Simulation summary

formula; system; functional; remark; mean length of the bonds involved in the stretch [Å]
hydroxylated α-cristobalite SiO2(101) (single silanols, 4.9 OH/nm²); band of the symmetric Hf-O stretch of O bonded to C and Hf (one mode per cell) at the reacting site after the step O-Hf(OMe)3* → O-HfH(OMe)2* + H2C=O (earlier: Hf(OMe)4 monomer binds at O-H and loses OMe as MeOH), 1.6 nm² surface cell; DFT-PBEsol; "another conformer than in r2SCAN+rVV10; the product may have lower forms"; 1.977